DFT results

formula; case; method; remark; result
α-quartz SiO2(10-10) with 7.6 vicinal silanols per nm²; "reaction O-H* + Si2Cl6 → O-Si(SiCl3)Cl2* + HCl (first ligand exchange; SiCl3 = trichlorosilyl), 1.31 nm² cell"; rev-vdW-DF2//r²SCAN+rVV10; not checked against measurements; "adsorption energy before reaction (negative if bound) -0.49 eV; reaction energy (from the separated reactants to the separated products) -0.18 eV; reaction energy (from the separated reactants to the separated products, at the best site found) -0.23 eV; reaction energy (from the separated reactants to the adsorbed products, before desorption) -0.25 eV; desorption energy of the gaseous product 0.07 eV"
(0001) surface of β-Si3N4 covered with NH2 (6.0 nm⁻²) and NH (6.0 nm⁻²); "reaction N-InMe(NH2)* + NH3 → N-In(NH2)2* + CH4 (co-reactant's ligand exchange; following N-H* + InMe3 → N-InMe2* + CH4 and then N-InMe2* + NH3 → N-InMe(NH2)* + CH4; the grafted In is bonded to one N and two NH2 of the surface), 1.50 nm² surface cell"; rev-vdW-DF2//r²SCAN+rVV10; not checked against measurements; "adsorption energy before reaction (negative if bound) -0.38 eV; reaction energy (from the separated reactants to the separated products) -0.45 eV; reaction energy (from the separated reactants to the adsorbed products, before desorption) -0.61 eV; desorption energy of the gaseous product 0.16 eV"
H-covered Ge(110) surface, apart from the reacting sites; "reaction GeCl2(g) → GeCl2* (addition to dangling bonds; the Ge atom bridges the two sites) at two bonded surface atoms (bare Ge and bare Ge), surface cell area 1.36 nm²"; RPBE//r²SCAN+rVV10; "not checked against measurements; one of the step's bonds has already formed"; adsorption energy before reaction (negative if bound) -0.19 eV
otherwise bare InAs(110); "reaction AsH2C(CH3)3(g) + Cl* → AsHC(CH3)3* + HCl(g) (exchange with a surface group; the molecule's H atom bonds to the surface group's Cl atom, and the rest of the molecule stays on the surface) at a surface In atom, with an H-terminated As neighbour, 1.57 nm² supercell"; r²SCAN+rVV10; not checked against measurements; "adsorption energy before reaction (negative if bound) -1.09 eV; reaction energy (from the separated reactants to the separated products) 0.72 eV"
H-terminated Si(111) (one H per surface Si atom); etch step (*Si)3SiBr + HCl(g) → (*Si)2SiBrCl + *SiH (HCl breaking the Si-Si back bond), 1.15 nm² supercell; RPBE//r²SCAN+rVV10; not checked against measurements; "adsorption energy before reaction (negative if bound) 0.02 eV; reaction energy (from the separated reactants to the product, at the best site found) 0.96 eV"
bare GaAs(001)-c(4×4)α; "reaction Ga(C2H5)3(g) → Ga(C2H5)2* + C2H5* (dissociative adsorption; Ga(C2H5)2 goes to the As atom and C2H5 to the Ga atom) at the two atoms of one dimer (bare Ga and bare As), mid-block dimer, 1.28 nm² periodic cell"; r²SCAN+rVV10; not checked against measurements; "adsorption energy before reaction (negative if bound) -0.93 eV; reaction energy (from the separated reactants to the product) -1.60 eV"
AlN(0001), with three F for every four top Al atoms; etch step *AlF + HF(g) → *AlF-F + H (on 1 N) (HF splitting its H-F bond), at a site with one Al that starts bonded to F at 1.67, N at 1.91, N at 1.93 and N at 1.93 Å, 1.00 nm² cell; RPBE//r²SCAN+rVV10; "not checked against measurements; the polar slab has an unscreened field"; "adsorption energy before reaction (negative if bound) -0.84 eV; reaction energy (from the separated reactants to the product) -0.28 eV"
m-HfO2(-111) fluorinated to 18.3 F per nm²; ligand transfer F* + CCl4 → Cl* + CFCl3, which hands Cl to a top Hf atom (originally bonded to 5 F and 3 O), surface unit cell of 1.31 nm²; ωB97M-V//r²SCAN+rVV10; "not checked against measurements; the starting site has a lower form; the surface is metastable, as it has a lower form"; "adsorption energy before reaction (negative if bound) -0.49 eV; reaction energy (from the separated reactants to the adsorbed products, before desorption) 0.35 eV; reaction energy (from the separated reactants to the separated products, in the surface's lowest form found) 0.16 eV"
(10-10) face of GaN with all outermost Ga singly NH2-terminated and all outermost N singly H-terminated; reaction NH2* + MeOH → OMe* + NH3 (surface group's replacement), 0.99 nm² surface cell; RPBE//r²SCAN+rVV10; not checked against measurements; "adsorption energy before reaction (negative if bound) -0.11 eV; reaction energy (from the separated reactants to the separated products) -0.28 eV; reaction energy (from the separated reactants to the adsorbed products, before desorption) -0.11 eV; desorption energy of the gaseous product -0.17 eV"
hydroxylated α-Al2O3(0001) slab carrying 15.3 bridging OH groups per square nanometre; reaction O-H* + BMe3 → O-BMe2* + CH4 (first ligand exchange), 1.37 nm² surface cell; RPBE//r²SCAN+rVV10; not checked against measurements; "adsorption energy before reaction (negative if bound) 0.32 eV; reaction energy (from the separated reactants to the separated products) -0.59 eV; reaction energy (from the separated reactants to the adsorbed products, before desorption) -0.50 eV; desorption energy of the gaseous product -0.09 eV"
OH-covered wurtzite ZnO(0001) with 5.6 bridging OH groups per nm²; reaction O-H* + Zn(acac)2 → O-Zn(acac)* + Hacac (first ligand exchange), surface cell area 1.08 nm²; HSE06-D3(BJ)//r²SCAN+rVV10; "not checked against measurements; a bond of the adsorbed molecule has already changed; the polar slab has an unscreened field"; adsorption energy before reaction (negative if bound) -2.23 eV
hydroxylated β-Ga2O3(010), with 5.8 terminal OH and 5.8 bridging OH per nm²; reaction O-H* + Ti(NMe2)4 → O-Ti(NMe2)3* + HNMe2 (first ligand exchange), 1.37 nm² cell; RPBE//r²SCAN+rVV10; not checked against measurements; "adsorption energy before reaction (negative if bound) 1.03 eV; reaction energy (from the separated reactants to the separated products) -0.08 eV; reaction energy (from the separated reactants to the separated products, at the best site found) 0.76 eV; reaction energy (from the separated reactants to the adsorbed products, before desorption) 0.64 eV; desorption energy of the gaseous product -0.72 eV"